Calculated properties

PBEsol predicts that a neutral Hg vacancy (site 2 of 3) in CdHgSe2 (space group P3m1) (36-atom cell) has a theoretical electronic gap between occupied and empty levels of 0.000 eV.
HSE06 gives the neutral point defect V_H (2-fold site) in monoclinic KH₃Cu₂Se₂O₁₀ (space group C2/m, monoclinic) (36-site supercell) a theoretical electronic gap between occupied and empty levels of 0.000 eV and a maximum spin magnetic moment on a single atom of 0.673 μ_B.
HSE06 predicts that the point defect Pb_In (site 1 of 5) in monoclinic In₅Ga₂P₂As₅ (space group Cm, monoclinic) (1 in every 20 substituted) has a theoretical electronic gap between occupied and empty levels of 0.000 eV.
r2SCAN predicts that the point defect Ga_Zn in hexagonal ordered Hg₀.₅Zn₀.₅Te (space group P6₃mc, hexagonal) (1 in every 8 substituted) (remark: doubtful: the moment doesn't fit the electron count, so bands are partly filled on this k-mesh) has a theoretical electronic gap between occupied and empty levels of 0.000 eV.
r²SCAN+rVV10 predicts that the point defect Sn_Sb (next to 1 Al and 3 In) in rhombohedral ordered In₀.₅Al₀.₅As₀.₅Sb₀.₅ (space group R3m, rhombohedral) (1 in every 8 substituted) (remark: doubtful: the moment doesn't fit the electron count, so bands are partly filled on this k-mesh) has a theoretical electronic gap between occupied and empty levels of 0.000 eV.
PBEsol predicts that the point defect B_P (site 2 of 2) in orthorhombic CdP₂ (cadmium diphosphide) (space group Pna2₁, orthorhombic) (1 in every 16 substituted) has a theoretical electronic gap between occupied and empty levels of 0.318 eV.
r2SCAN predicts that the point defect Ag_Hg (site 2 of 4) in monoclinic Cd₃Hg₄Te₇ (space group Cm, monoclinic) (1 in every 8 substituted) has a theoretical electronic gap between occupied and empty levels of 0.000 eV.
BEEF-vdW predicts that the point defect Bi_Te (site 1 of 5) in triclinic ordered Cd₀.₁₂₅Hg₀.₈₇₅S₀.₃₇₅Te₀.₆₂₅ (space group P1, triclinic) (1 in every 10 substituted) has a theoretical electronic gap between occupied and empty levels of 0.000 eV.
HSE06 predicts that a neutral Sb-on-In antisite (site 3 of 5) in In5AlAs2Sb4 (space group Pm) (24-atom cell) has a theoretical electronic gap between occupied and empty levels of 0.000 eV.
r2SCAN predicts that the point defect Se_Sb in orthorhombic ordered In₀.₅Ga₀.₅As₀.₅Sb₀.₅ (space group P222₁, orthorhombic) (1 in every 8 substituted) has a theoretical electronic gap between occupied and empty levels of 0.000 eV.
HSEsol predicts that a neutral In-on-Ga antisite (site 1 of 6) in InGa6As6Sb (space group Cm) (42-atom cell) (remark: doubtful: the k-mesh, or the interpolation on it, may be too coarse) has a theoretical electronic gap between occupied and empty levels of 0.041 eV.
PBEsol predicts that a neutral Ge vacancy (next to 2 Si and 2 Sn) in SnGe2Si7 (space group Imm2) (50-atom cell) has a theoretical electronic gap between occupied and empty levels of 0.000 eV.